Calculated properties

At the rev-vdW-DF2 level, LiCoCl<sub>3</sub> (space group Cmc2<sub>1</sub>) shows a mean electron mass of 1.93 m_e.

According to DFT (r2SCAN), ordered CdGeP<sub>0.5</sub>As<sub>1.5</sub> (space group C2) has a mean electron mass of 0.03 m_e.

At the DFT (LDA) level, Cs2H2Te (space group C2/c) (+1% biaxial strain in the (010) plane) shows a mean electron mass of 0.60 m_e.

According to AM05, Mg<sub>3</sub>LuSc<sub>2</sub>N<sub>3</sub>O<sub>3</sub> (space group C2/m) has a mean electron mass of 0.19 m_e.

According to DFT (LDA), ordered InTa<sub>0.5</sub>Nb<sub>0.5</sub>O<sub>4</sub> (space group P2) has a mean electron mass of 1.14 m_e.

According to DFT (r2SCAN), dolomite-type Mg<sub>0.5</sub>Cd<sub>0.5</sub>CO<sub>3</sub> (space group R-3) (uniaxial ε_[11-20] = -4.5%, ε<sub>⊥</sub> = 0) has a mean electron mass of 0.93 m_e.

At the DFT (r2SCAN) level, ScAlN2 (space group Pca21) shows a mean electron mass of 0.78 m_e.

According to MGGAC, Cd6TiO8 (space group Fm-3m) (at 2 GPa) has a mean electron mass of 0.24 m_e.

According to DFT-PBEsol, Rb<sub>2</sub>PbI<sub>4</sub> (space group C2/m) has a mean electron mass of 0.47 m_e.

According to rSCAN, Pb4SnSTe4 (space group I4/mmm) has a mean electron mass of 0.26 m_e.

According to rSCAN, BiF<sub>3</sub> (bismuth(III) fluoride) (space group P6<sub>3</sub>/mmc) has a mean electron mass of 1.90 m_e.

According to rVV10, CO<sub>2</sub> (carbon dioxide) (space group P4<sub>2</sub>/mnm) (under an applied pressure of 1.5 GPa) has a mean electron mass of 0.74 m_e.